Calculated properties

SiCl4 adsorbed on bare Si(100), with buckled dimers (p(2×2)) (coverage 0.85 per nm², intact) was studied in RPBE-D3//r2SCAN+rVV10 (remark: the same calculation in r2SCAN+rVV10 missed its lab check; at best metastable, as a reacted form is lower in r2SCAN+rVV10), where its energy of adsorption, negative when adsorption is favorable equals -0.39 eV.

Within ωB97M-V//r2SCAN+rVV10, CO precursor or reactant on an unpassivated monoclinic ZrO₂(1̄11) surface (coverage 0.75 per nm², intact) is found to have an energy of adsorption, negative when adsorption is favorable of -0.51 eV.

SiH3(NMe2) adsorbed on fluorinated monoclinic HfO2(001), with 7.6 bridging F per nm² (coverage 0.95 per nm², intact) was studied in RPBE-D3//r2SCAN+rVV10 (remark: not checked against measurements; one of several forms of this termination; the surface is metastable, as it has a lower form; at best metastable, as a reacted form is lower in r2SCAN+rVV10), where its energy of adsorption, negative when adsorption is favorable equals -1.04 eV.

N₂O on am-SiO₂ with a surface Si-CH₃ concentration of 4.1×10¹⁴ cm⁻² (coverage 0.69 per nm², intact) was studied in HSE06-D3//r2SCAN+rVV10 (remark: not checked against measurements; one small patch, and a learned potential made the glass), where its energy of adsorption, negative when adsorption is favorable equals -0.32 eV.